Simulation summary

We ran PBEsol+D3(BJ) on Ga4Te2SeS (P3m1) (biaxially strained by +2.4% in the (0001) plane) and found that its energy relative to the unstrained cell is 7.847 meV/atom and its mean in-plane stress, positive in tension is 2.116 GPa.
We ran SevenNet-0 (machine-learned potential) on GeSi3O8 (C2/m) (biaxially strained by -0.8% in the (001) plane) and found that its energy relative to the unstrained cell is 1.698 meV/atom and its mean in-plane stress, positive in tension is -4.028 GPa.